At the rSCAN level, W2MoGeSi5 (Cm) (remark: doubtful: it includes the strain energy of another functional's geometry) shows an E_mix (ref. W3GeSi5 and Mo3GeSi5, both Cm) of -0.936 meV/atom.